Simulation summary

At the PBEsol level, NbWS3Te (space group P3m1) (2 + 2 superlattice) shows a calculated energy band gap of 0.00 eV. According to PW91, MgZnO₂ (space group #123) has a calculated energy band gap of 1.55 eV. In experiments on Mg0.5Zn0.5O (alloy), the band gap is 4.5 eV (film, metastable solid solution). At the PBEsol level, Sn (tin) (space group #191) shows a calculated energy band gap of 0.00 eV. As measured, Sn (α) has a band gap of 0.0 eV (300 K, direct). At the PBE level, a 2D sheet of B₂S₂Te shows a calculated energy band gap of 0.00 eV. According to HSEsol, a 2D sheet of Bi₂Te₃ (bismuth(III) telluride) has a calculated energy band gap of 1.46 eV. According to HSE06, SnGeTeSe (space group #6) has a calculated energy band gap of 0.49 eV. At the HSE06 level, a sheet of ScSbTe3 (two layers, parallel, Te over Sb) (remark: doubtful: the step to a band edge, which was taken from another method's bands, may not hold here) shows a calculated energy band gap of 0.32 eV. According to PBE, Li₄TiS₄ (space group #121) has a calculated energy band gap of 2.45 eV. At the LDA level, a 2D sheet of Sb₂Se₂Te (bilayer, parallel stacking, Se over Te) shows a calculated energy band gap of 0.39 eV. According to PBE+rVV10L, a 2D sheet of InGaS₂ has a calculated energy band gap of 1.94 eV. At the r²SCAN+rVV10 level, a 2D sheet of C (carbon) shows a calculated energy band gap of 0.00 eV. According to WC, Ti₂TaCrC₂ (space group #194) has a calculated energy band gap of 0.00 eV.